Calculated properties

Compound; Space group; System; Method; Remark; Result
SrScSb; P4/nmm; -; HSE06; doubtful: it includes the strain energy of another functional's geometry; ΔEf -0.89 eV/atom
RbSrCl3; Pnma; (100) surface, 7.9 Å film; r2SCAN; -; ionization energy 7.11 eV
InGaSe₂; No. 25; substitutional Pb on the Ga site (Pb_Ga) (site 2 of 2), substitution level 1/8; r²SCAN+rVV10; doubtful: it includes the strain energy of another functional's geometry; energy of substitution 1.45 eV
Ca₂RhN₂; No. 139; neutral antisite Ca on the Rh sublattice (Ca_Rh), supercell size: 25 atoms, reference: pure elements; r²SCAN+SOC; -; formation energy E_f 0.18 eV
CuBS2; I-42d; Li substituting for B, 1 in 10; SevenNet-l3i5+D3(BJ) (machine-learned potential); -; energy of substitution -0.57 eV
MnNi₄Ge(100) surface; No. 12; 15.0 Å slab; HSE06; -; calculated energy gap 0.00 eV
TiHg₂Cd; No. 123; neutral Cd vacancy (V_Cd), 32-atom supercell; SOGGA; -; "density of electronic states g(E) within roughly 0.4 eV on either side of the Fermi level 0.852 states/eV per atom; spin polarization near the Fermi level 0.01 %; total magnetic moment per cell 8.411 μ_B; highest spin magnetic moment among all atomic sites 0.825 μ_B"
La2W2O9; P-1; Gd substituting for La (site 1 of 2), 1 in 4; PBEsol; -; "total magnetic moment per cell 7 μ_B; highest spin magnetic moment among all atomic sites 6.828 μ_B"